{"compound": "hydroxylated α-cristobalite SiO₂(101) (single silanols, 4.9 OH/nm²)", "system": "band of the O-H stretch of weakly hydrogen-bonded OH bonded to Si (the higher in wavenumber of 2 such; 2 modes per cell) at the reacting site before the step O-H* + GaMe3 → O-GaMe2* + CH4, 1.6 nm² supercell", "method": "r2SCAN+rVV10", "remark": "such values missed their lab check in r2SCAN+rVV10", "harmonic wavenumber (intensity-weighted mean) [cm-1]": 3773, "harmonic wavenumber with D in place of H [cm-1]": 2747}